First-principles data

compound	symmetry	system	functional	remark	result
AlPtCa (010)	Pbcm, no. 57	film 7.5 angstroms in thickness	r2SCAN	doubtful	density of states within about 0.2 eV of the Fermi energy 0.458 states/eV per atom
LaYSbO2	I4mm	(100) surface, 7.8 Å film	r2SCAN	doubtful	density of states within about 0.2 eV of the Fermi energy 0.197 states/eV per atom
Bi₄Y₅S (001)	I4/m, no. 87	film 9.2 angstroms in thickness	HSE06	doubtful: it includes the strain energy of another functional's geometry	surface formation energy 0.48 J/m^2
ZnNi₉Ti₂	P4/mmm, no. 123	V(Zn)⁰ center, 48-atom supercell, elemental reference states	PBEsol	-	defect formation energy 2.67 eV